AgCuAl [No. 216] | DFT (PBEsol) (remark: doubtful) | electron-phonon coupling constant λ 0.478
4H-ZnS, started as P63mc | HSE03 | computed bandgap 3.28 eV [expt.: band gap = 3.85 eV (4H)]
Ca2Si [No. 225] | DFT (PBEsol) | crystal density 2.017 g/cm³ | average nearest-neighbor distance 3.070 angstrom | cell parameter a 7.090 angstrom | average of the 4 shortest interatomic distances from the Ca site 3.070 angstrom [expt.: Ca2Si (PbCl2 type, Pnma): density = 2.17 g/cm³]
HfAl2 [P6/mmm] | PW91 | computed bandgap 0.00 eV